Calculated properties

| compound | symmetry | method | result |
|---|---|---|---|
| Co6Sc5Zr | Cmmm, No. 65 | r²SCAN | average partial charge on scandium by Bader partitioning 1.43 e; average partial charge on zirconium by Bader partitioning 1.30 e; average partial charge on cobalt by Bader partitioning -1.41 e |
| Cl6K3Na2Rb | C2/m, No. 12 | r2SCAN+rVV10 | average partial charge on rubidium by Bader partitioning 0.83 e; average partial charge on potassium by Bader partitioning 0.85 e; average partial charge on sodium by Bader partitioning 0.89 e; average partial charge on chlorine by Bader partitioning -0.86 e |
| Fe2I8In | Cm, No. 8 | r2SCAN+U+rVV10 | average partial charge on iron by Bader partitioning 1.07 e; average partial charge on indium by Bader partitioning 1.20 e; average partial charge on iodine by Bader partitioning -0.42 e |
| AgTa3 | Cmmm, No. 65 | r²SCAN | average partial charge on tantalum by Bader partitioning 0.19 e; average partial charge on silver by Bader partitioning -0.56 e |
| AlGa4Mg | P-6m2, No. 187 | r²SCAN | average partial charge on magnesium by Bader partitioning 1.56 e; average partial charge on gallium by Bader partitioning -0.58 e; average partial charge on aluminum by Bader partitioning 0.74 e |
| CoMo2Rh | Pmmm, No. 47 | r²SCAN | average partial charge on molybdenum by Bader partitioning 0.53 e; average partial charge on cobalt by Bader partitioning -0.26 e; average partial charge on rhodium by Bader partitioning -0.80 e |
| AgBZr | Cmcm, No. 63 | r²SCAN | average partial charge on zirconium by Bader partitioning 1.60 e; average partial charge on silver by Bader partitioning -0.52 e; average partial charge on boron by Bader partitioning -1.08 e |
| Pd4AgSn | C2/m | r²SCAN | average partial charge on palladium by Bader partitioning -0.23 e; average partial charge on silver by Bader partitioning 0.07 e; average partial charge on tin by Bader partitioning 0.83 e |
| InSnY2 | P4/mmm, No. 123 | r²SCAN | average partial charge on yttrium by Bader partitioning 1.34 e; average partial charge on indium by Bader partitioning -1.15 e; average partial charge on tin by Bader partitioning -1.53 e |
| CaMnSn | P4/nmm | r²SCAN | average partial charge on calcium by Bader partitioning 1.38 e; average partial charge on manganese by Bader partitioning 0.30 e; average partial charge on tin by Bader partitioning -1.68 e |
| Ba4O12SrTa3 | Im-3m, No. 229 | r²SCAN | average partial charge on barium by Bader partitioning 1.59 e; average partial charge on strontium by Bader partitioning 1.54 e; average partial charge on tantalum by Bader partitioning 2.85 e; average partial charge on oxygen by Bader partitioning -1.37 e |
| C9H14BrNO | Cc, No. 9 | r2SCAN+rVV10 | average partial charge on carbon by Bader partitioning 0.11 e; average partial charge on hydrogen by Bader partitioning 0.04 e; average partial charge on oxygen by Bader partitioning -0.65 e; average partial charge on nitrogen by Bader partitioning -0.61 e; average partial charge on bromine by Bader partitioning -0.18 e |
| Zr3Ni2PtZn3 | P-62m | r²SCAN | average partial charge on zirconium by Bader partitioning 1.59 e; average partial charge on nickel by Bader partitioning -1.35 e; average partial charge on platinum by Bader partitioning -1.45 e; average partial charge on zinc by Bader partitioning -0.20 e |
| BaP2V2 | I4/mmm, No. 139 | r²SCAN | average partial charge on barium by Bader partitioning 1.32 e; average partial charge on vanadium by Bader partitioning 0.98 e; average partial charge on phosphorus by Bader partitioning -1.64 e |
| HPRaZn | P3m1, No. 156 | r²SCAN | average partial charge on radium by Bader partitioning 1.41 e; average partial charge on zinc by Bader partitioning 0.53 e; average partial charge on phosphorus by Bader partitioning -1.34 e; average partial charge on hydrogen by Bader partitioning -0.60 e |
| Ba2CuMg2P3 | P6_3/mmc, No. 194 | r²SCAN | average partial charge on barium by Bader partitioning 1.33 e; average partial charge on magnesium by Bader partitioning 1.60 e; average partial charge on copper by Bader partitioning 0.00 e; average partial charge on phosphorus by Bader partitioning -1.96 e |